When tetragonal Au2CdSnTe4 (I-42m) is calculated with LAK, the density of states within about 0.2 eV of the Fermi energy is 0.042 states/eV per atom.

When orthorhombic V3MoSi2 (Cmmm) (same cell size and shape as Ti3MoSi2) is calculated with mBEEF, the density of states within about 0.2 eV of the Fermi energy is 0.920 states/eV per atom.

We ran TPSS on rhombohedral Sc2SiTe (R-3m) (biaxially strained by -1% in the (10-10) plane) and found that its density of states within about 0.2 eV of the Fermi energy is 0.196 states/eV per atom and its mean carrier speed at the Fermi energy is 5.710 10⁵ m/s.

We ran PBEsol on WC-type hafnium monosulfide (biaxially strained by +1.2% in the (11-20) plane) and found that its density of states within about 0.2 eV of the Fermi energy is 0.061 states/eV per atom, its E(ε) − E(0) is 4.354 meV/atom and its mean in-plane stress σ_∥ (positive = tensile) is 3.566 GPa.

When tetragonal Au3ZnGa2 (P4/mmm) (same cell size and shape as Ir3ZnGa2) is calculated with PBEsol, the density of states within about 0.2 eV of the Fermi energy is 0.207 states/eV per atom, the ħω_p (directional average) is 7.842 eV, the basal-plane Drude plasma energy ħω_p is 7.936 eV, the bare c-axis plasma frequency ω_p,c is 7.651 eV, the ρ × λ (directional average) is 10.60 10⁻¹⁶ Ω m² and the resistivity–mean free path product in the basal plane is 10.24 10⁻¹⁶ Ω m².

When tetragonal CaPdAlSi2 (I-4m2) (biaxially strained by +3.6% in the (100) plane) is calculated with MS0, the density of states within about 0.2 eV of the Fermi energy is 0.209 states/eV per atom, the E(ε) − E(0) is 28.23 meV/atom and the mean in-plane stress σ_∥ (positive = tensile) is 6.790 GPa.

When tetragonal CdY2Ag (P4/mmm) (biaxially strained by -1.2% in the (001) plane) is calculated with optB86b-vdW, the density of states within about 0.2 eV of the Fermi energy is 1.008 states/eV per atom, the mean carrier speed at the Fermi energy is 2.814 10⁵ m/s, the E(ε) − E(0) is 1.706 meV/atom and the mean in-plane stress σ_∥ (positive = tensile) is -0.556 GPa.

We ran r2SCAN on trigonal NiIr2 (P-3m1) and found that its density of states within about 0.2 eV of the Fermi energy is 1.182 states/eV per atom, its mean carrier speed at the Fermi energy is 4.267 10⁵ m/s, its modulus of rigidity (Hill average) is 177.9 GPa, its VRH Young's modulus is 451.3 GPa, its second-order elastic constant C11 is 608.1 GPa and its second-order elastic constant C12 is 214.1 GPa.

We ran HSE06 on TiRuNi2 (P4/mmm) and found that its density of states within about 0.2 eV of the Fermi energy is 0.730 states/eV per atom, its mean carrier speed at the Fermi energy is 3.643 10⁵ m/s, its modulus of rigidity (Hill average) is 101.2 GPa, its VRH Young's modulus is 265.2 GPa, its second-order elastic constant C11 is 308.9 GPa and its second-order elastic constant C12 is 215.3 GPa.

We ran AM05 on hexagonal LaPdSi (P-6m2) (under uniaxial strain of +2.4% in the [1-100] direction) and found that its density of states within about 0.2 eV of the Fermi energy is 0.831 states/eV per atom, its mean carrier speed at the Fermi energy is 3.474 10⁵ m/s, its E(ε) − E(0) is 2.765 meV/atom and its applied uniaxial stress (σ > 0 for tension) is 1.498 GPa.

When Ir2Si (P-62m) is calculated with PBEsol+SOC, the density of states within about 0.2 eV of the Fermi energy is 0.860 states/eV per atom.

We ran PBEsol on tetragonal VMo7 (P4/mmm) and found that its density of states within about 0.2 eV of the Fermi energy is 0.577 states/eV per atom, its modulus of rigidity (Hill average) is 122.0 GPa, its VRH Young's modulus is 318.3 GPa, its second-order elastic constant C11 is 424.6 GPa, its second-order elastic constant C12 is 217.8 GPa and its second-order elastic constant C13 is 169.0 GPa.

We ran PBEsol on tetragonal CaZn2Al2 (I4/mmm) and found that its density of states within about 0.2 eV of the Fermi energy is 0.349 states/eV per atom, its ħω_p (directional average) is 6.263 eV, its basal-plane Drude plasma energy ħω_p is 6.376 eV, its bare c-axis plasma frequency ω_p,c is 6.029 eV, its ρ × λ (directional average) is 11.60 10⁻¹⁶ Ω m² and its resistivity–mean free path product in the basal plane is 11.38 10⁻¹⁶ Ω m².

We ran HISS on tetragonal CdSc2ZrO (P4/mmm) and found that its density of states within about 0.2 eV of the Fermi energy is 0.463 states/eV per atom.

We ran MS2 on rhombohedral Ta3Mo4 (R3m) and found that its density of states within about 0.2 eV of the Fermi energy is 0.512 states/eV per atom.

We ran LDA on tetragonal niobium digermanide (I4/mmm) and found that its density of states within about 0.2 eV of the Fermi energy is 0.305 states/eV per atom, its mean carrier speed at the Fermi energy is 6.952 10⁵ m/s, its modulus of rigidity (Hill average) is 129.0 GPa, its VRH Young's modulus is 306.7 GPa, its second-order elastic constant C11 is 261.0 GPa and its second-order elastic constant C12 is 131.6 GPa.